Crystal  Space group  System  Method  Density of states within about 0.4 eV of the Fermi energy [states/eV per atom]
Pt2Ta2HfS10  C2/m, monoclinic  pressure: 1.5 GPa  rev-vdW-DF2  0.288